Computed values

formula, case, functional, remark, result
"H/Ru(0001) (θ = 1 ML, fcc hollows)", "reaction Hf(NEtMe)4 → Hf(NEtMe)3* + NEtMe* (Hf(NEtMe)4 = tetrakis(ethylmethylamido)hafnium), A = 1.01 nm² per cell", r2SCAN+rVV10, crowded by its periodic images, Bader charge of the reacting Ru atom at the transition state 0.41 e; Bader charge of the reacting Hf atom at the transition state 2.35 e; Bader charge of the reacting N atom at the transition state -1.00 e
bare TiN(100), "reaction Ru(tmm)(CO)3 → Ru(tmm)(CO)2* + CO* (Ru(tmm)(CO)3 = tricarbonyl(trimethylenemethane)ruthenium) at a full inhibitor layer of 2,2,6,6-tetramethyl-3,5-heptanedione (enol) (bound by Hthd → C11H19O2* + ½ H2; 1.7 per nm²), 1.78 nm² cell", rev-vdW-DF2//r2SCAN+rVV10, "not checked against measurements; from a constrained structure, not a true saddle", "transition-state energy (relative to the separated reactants) 0.86 eV; activation barrier (from the adsorbed state) 1.24 eV; shift of the transition-state energy by the inhibitor (inhibited less uninhibited surface, each at its best site) 1.16 eV"
a-WO₃ with 4.1 OH/nm² (W native oxide model), "reaction MoCl5 → MoCl4* + Cl* at a full inhibitor layer of acetic acid (bound by AcOH + OH* → C2H3O2* + H2O; 3.4 per nm²), less one molecule per cell,, 10 Pa gas pressure, 1.46 nm² cell", transition-state theory on optB88-vdW//r2SCAN+rVV10, not checked against measurements; a higher saddle may lie on the way; an unconfirmed saddle; one patch of a glass that a learned potential made; with estimated vibrations, "Arrhenius activation energy of the reaction from the adsorbed state (400 °C) 0.55 eV; log10 of the rate constant of the reaction from the adsorbed state in s⁻¹ (400 °C) 8.4; log10 of the reverse rate constant in s⁻¹ (400 °C) 6.8; log10 of the forward rate per site in s⁻¹, ignoring the reverse reaction (400 °C) 3.0"
amorphous SiO₂ with 4.1 OH per 100 Å² of surface, "reaction O-[C3H9Si]* + NiCp2 → O-Ni(C5H5)* + [C3H9Si]C5H5 (NiCp2 = bis(cyclopentadienyl)nickel) at a full inhibitor layer of (dimethylamino)trimethylsilane (bound by SiMe3(NMe2) + H* → SiC3H9* + C2H7N; 2.8 per nm²), less one molecule per cell,, 10 Pa gas pressure, 1.45 nm² cell", transition-state theory on HSE06-D3(BJ)//r2SCAN+rVV10, not checked against measurements; a higher saddle may lie on the way; an unconfirmed saddle; one patch of a glass that a learned potential made; the slab has a lower form; with estimated vibrations, log10 of the rate constant of the reaction from the adsorbed state in s⁻¹ (250 °C) -23.1
"disordered RuO2 layer on Ru(0001), with 3.8 OH per nm² (a model of ruthenium's native oxide)", "reaction C2H3O2* → C2H3O* + O* at a full inhibitor layer of acetic acid (bound by AcOH + OH* → C2H3O2* + H2O; 3.8 per nm²), 1.57 nm² cell", RPBE//r2SCAN+rVV10, r2SCAN+rVV10 missed its lab check on layers' densities and losses; a lower path may exist; its electronic state is in doubt; one patch of a glass that a learned potential made, activation barrier 2.25 eV
amorphous Si₃N₄ with 4.3×10¹⁴ cm⁻² NH₂ and 4.3×10¹⁴ cm⁻² NH, "reaction N-H* + Ni(dmap)2 → N-Ni(dmap)* + Hdmap (Ni(dmap)2 = bis(1-dimethylamino-2-propoxo)nickel), 10 Pa gas pressure, 2.33 nm² cell", transition-state theory on rev-vdW-DF2//r2SCAN+rVV10, "this method missed its lab check on sticking probabilities; a lower, reacted state exists; a structure isn't fully relaxed; its edge-sharing tetrahedra may be unusually reactive; its electronic state is in doubt; one patch of a glass that a learned potential made; the slab has a lower form", Arrhenius activation energy of the reaction from the adsorbed state (250 °C) 1.15 eV; log10 of the rate constant of the reaction from the adsorbed state in s⁻¹ (250 °C) 2.6; log10 of the reaction probability per collision (250 °C) -7.3
amorphous HfO₂ with 6.7 OH per 100 Å² of surface, "reaction [C4H9S]* + HfCp(OMe)3 → OMe* + [C4H9S]Hf(C5H5)(OMe)2 (HfCp(OMe)3 = (cyclopentadienyl)trimethoxohafnium) at a full inhibitor layer of butanethiol (bound by BuSH + OH* → C4H9S* + H2O; 3.3 per nm²), A = 1.19 nm² per cell", ωB97M-V//r2SCAN+rVV10, not checked against measurements; in the adsorbed product the ligand only bridges to the surface; one patch of a glass that a learned potential made, reaction energy (from the separated reactants to the adsorbed products) -0.90 eV
bare W(110) surface, "reaction [C5H7O2]* + WF6 → F* + [C5H7O2]WF5* at a full inhibitor layer of acetylacetone (enol) (bound by Hacac → C5H7O2* + ½ H2; 2.7 per nm²), A = 1.48 nm² per cell", r2SCAN+rVV10, -, Bader charge of the reacting O atom at the transition state -1.17 e; Bader charge of the reacting F atom at the transition state -0.73 e
wurtzite CoO(0001) with 5.7 bridging OH per nm² (a model of cobalt's native oxide), "reaction Mo(C6H6)2 → C12H11Mo* + H* (by C-H scission), 1.40 nm² cell, gas at 10 Pa", transition-state theory on optB88-vdW//r2SCAN+rVV10, "r2SCAN+rVV10 missed its lab check on sticking probabilities; a lower path may exist; a structure isn't fully relaxed; the product can fall back, so it assumes a further step that takes 1 s; this method nearly closes the oxide's gap; with estimated vibrations", "log10 of the net rate per site in s⁻¹, ignoring competing reactions (150 °C) -17.5; log10 of the net rate per site in s⁻¹, ignoring competing reactions (250 °C) -16.6; log10 of the net rate per site in s⁻¹, ignoring competing reactions (350 °C) -16.0; log10 of the net rate per site in s⁻¹, ignoring competing reactions (450 °C) -15.5"
"Cl-capped silicon (100)-(2×1) surface, one Cl on each atom of the dimers", "reaction RuO4 → RuO3* + O* (opening one of the surface's Si-Si bonds, with one of its O inserted into a bond of the surface), A = 1.18 nm² per cell", r2SCAN+rVV10, this method missed its lab check on barriers; a higher saddle may lie on the way; a structure isn't fully relaxed, transition-state energy (relative to the separated reactants) -3.75 eV
bare Cu(111) surface, "reaction Ru(EtCp)2 → C14H17Ru* + H* (by C-H scission; Ru(EtCp)2 = bis(ethylcyclopentadienyl)ruthenium) at a full inhibitor layer of butyltrihydroxysilane (bound by Si(nBu)(OH)3 → SiC4H11O3* + ½ H2; 5.4 per nm²), less one molecule per cell,, A = 1.48 nm² per cell", optB88-vdW//r2SCAN+rVV10, "not checked against measurements; the inhibitors move aside, over an unknown barrier; the reference layer relaxed to a lower form", reaction energy (from the separated reactants to the adsorbed products) 2.13 eV
"pristine cubic TaN(100), distorted", "reaction RuCpEt(CO)2 → C9H9O2Ru* + H* (by C-H scission, with the H going to the surface's N; RuCpEt(CO)2 = dicarbonyl(cyclopentadienyl)(ethyl)ruthenium), A = 1.54 nm² per cell", RPBE//r2SCAN+rVV10, r2SCAN+rVV10 missed its lab check on barriers; a structure isn't fully relaxed; its electronic state is in doubt; the ideal slab's distortion is peculiar to this cell, activation barrier (from the adsorbed state) 1.82 eV; transition-state energy (relative to the separated reactants) 1.29 eV
bare Mo(110) surface, "MoCl5 adsorbed on a full inhibitor layer of butyltrihydroxysilane (bound by Si(nBu)(OH)3 → SiC4H11O3* + ½ H2; 5.2 per nm²), A = 1.54 nm² per cell", r2SCAN+rVV10, "the adsorbed precursor is ionized, so this holds only at about one per cell; the reference layer relaxed to a lower form", shortest distance from the molecule's Cl to an inhibitor's H 2.50 Å; height of the precursor's Mo above the undisturbed layer's top heavy atom 1.7 Å; net Bader charge of the adsorbed molecule -0.73 e
hexagonal La₂O₃(0001) surface with a hydroxyl density of 10.0 OH/nm², "reaction HfCl4 → HfCl3* + Cl* at a full inhibitor layer of aniline (bound by aniline + OH* → C6H6N* + H2O; 3.3 per nm²), A = 1.20 nm² per cell", HSE06-D3(BJ)//r2SCAN+rVV10, "not checked against measurements; a surface atom is drawn up, over an unknown barrier; other bonds change too; the slab has a lower form; the surface has many forms, and lower ones may exist", reaction energy (from the separated reactants to the adsorbed products) -1.39 eV
"amorphous TiO2 with 4.1 OH per nm², carrying the product of O-H* + Ru(C6H6)(chd) → O-Ru(C6H6)(chd·H)*", "reaction Ru(C6H6)(chd·H)* + H2 → RuH(C6H6)(chd·H)* + H* (with that H on an atom that held the fragment), 1.46 nm² cell", r2SCAN+rVV10, one patch of a glass that a learned potential made, Bader charge of the reacting O atom at the transition state -1.01 e; Bader charge of the reacting Ru atom at the transition state 0.84 e
amorphous Al2O3 with 7.2 OH per nm², "reaction O-H* + MoCl5 → O-MoCl4* + HCl at a full inhibitor layer of phenylphosphonic acid (bound by PhPO3H2 + OH* → PC6H6O3* + H2O; 3.6 per nm²), 1.11 nm² cell, gas at 10 Pa", transition-state theory on optB88-vdW//r2SCAN+rVV10, not checked against measurements; a higher saddle may lie on the way; one patch of a glass that a learned potential made; other bonds change too; the slab has a lower form; with estimated vibrations, "log10 of the net rate per site in s⁻¹, ignoring competing reactions (250 °C) -29.1; log10 of the net rate per site in s⁻¹, ignoring competing reactions (400 °C) -23.2; log10 of the net rate per site in s⁻¹, ignoring competing reactions (550 °C) -19.3"
Cu2O(100) with 5.6 bridging OH per nm² (a model of copper's native oxide) versus amorphous Si3N4 with 4.3 NH2 and 4.3 NH per nm², "initial uptake of bis(acetylacetonato)dioxomolybdenum with no inhibitor, P_prec = 10 Pa", transition-state theory on rev-vdW-DF2//r2SCAN+rVV10 (no better than guessing on published processes), "this method missed its lab check on sticking probabilities; first steps on ideal surfaces, not a film's selectivity; one patch of a glass that a learned potential made; the slab has a lower form; this approach missed its lab check on selectivity; uptake on Si3N4 may be too low; uptake on oxidised Cu may be too high", log10 of the uptake rate on oxidised Cu over that on Si3N4 (150 °C) 0.9; log10 of the uptake rate on oxidised Cu over that on Si3N4 (250 °C) 0.6; log10 of the uptake rate on oxidised Cu over that on Si3N4 (350 °C) 0.4
"amorphous MoO3 with 4.1 OH per nm² (a model of molybdenum's native oxide), carrying the product of Ru(dmbd)(CO)3 → Ru(dmbd)(CO)2* + CO", "reaction Ru(dmbd)(CO)2* + H2 → RuH(dmbd)(CO)2* + H* (with that H on an atom that held the fragment), 10 Pa gas pressure, 1.46 nm² cell", transition-state theory on rev-vdW-DF2//r2SCAN+rVV10, "not checked against measurements; a structure isn't fully relaxed; from a constrained structure, not a true saddle; its electronic state is in doubt; one patch of a glass that a learned potential made; the adsorbed and transition states count from slightly different forms of the surface; the precursor's own reaction is doubtful; the product can fall back, so it assumes a further step that takes 1 s; the reference surface relaxed to a lower form; with estimated vibrations", "log10 of the net rate per site in s⁻¹, ignoring competing reactions (150 °C) -6.4; log10 of the net rate per site in s⁻¹, ignoring competing reactions (250 °C) -6.2; log10 of the net rate per site in s⁻¹, ignoring competing reactions (350 °C) -6.9; log10 of the net rate per site in s⁻¹, ignoring competing reactions (450 °C) -7.4"